| compound | system | theory | remark | Bader charge of the Ga atom [e] | total Bader charge of the ligands [e] | outward displacement of the Ga atom [Å] | length of the Ga atom's shortest bond to the surface [Å] | number of the Ga atom's remaining bonds to the surface |
|---|---|---|---|---|---|---|---|---|
| GaF3(01-12) at its fivefold site | top Ga atom (originally bonded to 5 F) carrying 2 NH2 (the surface has 2 F fewer), 2.01 nm² cell | r²SCAN+rVV10 | a state may be metastable | 2.01 | -0.83 | 0.21 | 1.86 | 3 |